a-SiO$_{2}$ (4.1 Si-CH$_{3}$/nm²), reaction Mo(CO)6 → MoC6O6(CH3)* (in which the surface's Si-C bond parts, with what it took from the surface in brackets), 1.45 nm² supercell, gas pressure 10 Pa
functional: transition-state theory on optB88-vdW//r²SCAN+rVV10
remark: r2SCAN+rVV10 missed its lab check on sticking probabilities; may include the release of crowding strain; one patch of a glass that a learned potential made; the slab may have a lower form; with estimated vibrations
log10 of the net rate per site in s⁻¹ at 150 °C, ignoring competing reactions: -33.5
log10 of the net rate per site in s⁻¹ at 250 °C, ignoring competing reactions: -26.9
log10 of the net rate per site in s⁻¹ at 350 °C, ignoring competing reactions: -22.4
log10 of the net rate per site in s⁻¹ at 450 °C, ignoring competing reactions: -19.2